Crystal & Space group & Method & Remark & Mixing enthalpy with respect to Cmc21 Sr$_2$MgSb$_2$ and Cmc21 Sr$_2$ZnSb$_2$ [meV atom⁻¹] \\
\hline
Sr$_4$MgZnSb$_4$ & Cm & LDA & doubtful: it includes the strain energy of another functional's geometry & 4.183 \\